Computed values

Compound	Space group	System	Theory	Remark	Result
YAlO3	Pnma	Co incorporated on the Al sublattice (CoAl), site fraction 1/8	GGA-PBEsol	doubtful: two programs disagree under PBEsol	net spin magnetisation per cell 4 μB; max. atomic spin moment m_s 2.884 μB
ramsdellite TiO2	-	La incorporated on the Ti sublattice (LaTi), site fraction 1/8	GGA-PBEsol	-	net spin magnetisation per cell 1 μB; max. atomic spin moment m_s 0.385 μB
CsCrP2S7	C2	As incorporated on the S sublattice (AsS) (site 1 of 4), site fraction 1/28	r²SCAN+rVV10	doubtful: the run may have ended in a false, metastable or unconverged electronic or spin state	net spin magnetisation per cell 13 μB
Cd6S5Se	C222	P incorporated on the S sublattice (PS) (site 2 of 3), site fraction 1/10	r²SCAN+D3(BJ)	doubtful	net spin magnetisation per cell 0.407 μB; max. atomic spin moment m_s 0.159 μB
awaruite (Ni3Fe)	-	Al incorporated on the Ni sublattice (AlNi), site fraction 1/24	GGA-PBEsol	doubtful	net spin magnetisation per cell 36.1 μB
L12 Pd3Sn	Pm-3m	Re incorporated on the Pd sublattice (RePd), site fraction 1/24	mBJ	doubtful: the moment doesn't fit the electron count, so bands are partly filled on this k-mesh	net spin magnetisation per cell 2.637 μB; max. atomic spin moment m_s 1.879 μB
cubic KTaO3	-	Al incorporated on the Ta sublattice (AlTa), site fraction 1/8	GGA-PBEsol	doubtful: the moment doesn't fit the electron count, so bands are partly filled on this k-mesh	net spin magnetisation per cell 1.331 μB; max. atomic spin moment m_s 0.124 μB
LaHBr2	P63/mmc	neutral La vacancy (VLa), cell size N_atoms = 32	rev-vdW-DF2	-	net spin magnetisation per cell 1.001 μB; max. atomic spin moment m_s 0.208 μB
Sc2S3	Fddd	Pt incorporated on the Sc sublattice (PtSc) (site 1 of 2), site fraction 1/16	TASK	-	net spin magnetisation per cell 1 μB; max. atomic spin moment m_s 0.450 μB
MgCo	Fd-3m	Mn incorporated on the Co sublattice (MnCo) (site 1 of 2), site fraction 1/12	TASK	doubtful	net spin magnetisation per cell 19.82 μB
RbGeFBr2	P21/m	Ga incorporated on the Ge sublattice (GaGe), site fraction 1/6	GGA-PBEsol	-	net spin magnetisation per cell 1 μB; max. atomic spin moment m_s 0.150 μB
ordered Sc0.2In0.8N	Cm	neutral In vacancy (VIn) (site 4 of 4), cell size N_atoms = 30	r²SCAN+rVV10	-	net spin magnetisation per cell 3 μB; max. atomic spin moment m_s 0.727 μB
Hf3ZrS4Se4	P2/m	neutral Se vacancy (VSe) (next to 1 Hf and 2 Zr), cell size N_atoms = 24	GGA-PBEsol	doubtful: the moment doesn't fit the electron count, so bands are partly filled on this k-mesh	net spin magnetisation per cell 1.733 μB; max. atomic spin moment m_s 0.588 μB
rhombohedral BiFeO3	R3c	Se substituting for Fe, 1 in 8	GGA-PBEsol	doubtful: the moment doesn't fit the electron count, so bands are partly filled on this k-mesh	net spin magnetisation per cell 4.457 μB; max. atomic spin moment m_s 3.518 μB
Si2CN4	Pc	Cr substituting for Si, 1 in 8	SCAN	-	net spin magnetisation per cell 2 μB; max. atomic spin moment m_s 1.838 μB
NaPS3	P21/m	Cl incorporated on the S sublattice (ClS) (site 1 of 5), site fraction 1/24	GGA-PBEsol	-	net spin magnetisation per cell 1 μB; max. atomic spin moment m_s 0.199 μB
Mn2RhSe4	P1	neutral Mn vacancy (6-fold site), 35-atom cell	GGA-PBEsol	doubtful: the result may have an error that comes from the set-up or the analysis	net spin magnetisation per cell 2.579 μB
Mg5CuO6	C2/m	Au incorporated on the Cu sublattice (AuCu), site fraction 1/4	PBEsol+U	doubtful: a missing or small moment may come from starting with too little spin, or none	net spin magnetisation per cell 2 μB
Fe3Co5	P3m1	Au incorporated on the Co sublattice (AuCo) (site 1 of 5), dopant: Au, 20%	TASK	doubtful	net spin magnetisation per cell 16.48 μB
Bi2O2Se	I4/mmm	Cr incorporated on the Bi sublattice (CrBi), site fraction 1/10	r²SCAN	-	net spin magnetisation per cell 3 μB
CaCu2O2	I41/amd	Co incorporated on the Cu sublattice (CoCu), dopant: Co, 12.5%	r²SCAN	-	net spin magnetisation per cell 2 μB; max. atomic spin moment m_s 1.893 μB
sylvite (KCl)	-	neutral Cl vacancy (VCl), cell size N_atoms = 32	DFT-LDA	-	net spin magnetisation per cell 1 μB; max. atomic spin moment m_s 0.184 μB
Pb3ZrTi2O9	Pm	N incorporated on the O sublattice (NO) (site 8 of 9), dopant: N, 5.56%	GGA-PBEsol	-	net spin magnetisation per cell 0.915 μB; max. atomic spin moment m_s 0.357 μB
V3O7	Pmmn	neutral O vacancy (Vac_{O}) (site 2 of 3), cell size N_atoms = 40	rVV10	doubtful: the moment doesn't fit the electron count, so bands are partly filled on this k-mesh	net spin magnetisation per cell 5.662 μB; max. atomic spin moment m_s 0.894 μB